DFT results

Q: What does rSCAN give for Ga2NAs [R3m] (remark: doubtful)?
A: The D(E) averaged from about 0.4 eV below to about 0.4 eV above EF is 0.095 states/eV per atom.

Q: What does BEEF-vdW give for the neutral V_{Sr} defect (12-fold site) in Sr6RhGa2 [P31m] (27 atoms per supercell, pure elements as reference) (remark: doubtful: it includes the strain energy of another functional's geometry)?
A: The E_form is 1.11 eV.

Q: What does DFT-LDA give for CoAgAl2(100) [I-4m2] (7.3 Å thin film)?
A: The D(E) averaged from about 0.2 eV below to about 0.2 eV above EF is 0.617 states/eV per atom.

Task: estimate the DFT (PBEsol) result for Hf2CoCu [P4/mmm] (remark: doubtful: the cells may be in different spin or electronic states, so their differences needn't come from the stated change).
Answer: D(E) averaged from about 0.4 eV below to about 0.4 eV above EF 0.932 states/eV per atom

Q: What does hybrid DFT (HSE06) give for BaHfS3(10-10) [R-3c] (6.1 Å thin film)?
A: The theoretical minimum direct energy gap is 2.780 eV.

Q: What does r²SCAN+SOC give for the neutral V_{Pt} defect (site 1 of 2) in NbPt3 [I4/mmm] (36-atom supercell)?
A: The D(E) averaged from about 0.4 eV below to about 0.4 eV above EF is 0.525 states/eV per atom.

Q: What does DFT (PBEsol) give for a (100) film of MgHf2Ni2 (about 7 Å thick (on the ordered crystal's own axes))?
A: The WF is 4.01 eV.

Q: What does DFT (r2SCAN) give for the Ge_{Pd} defect in PdAl [P213] (on 1 of 16 sublattice sites) (remark: doubtful)?
A: The substitution energy E_sub is 2.58 eV.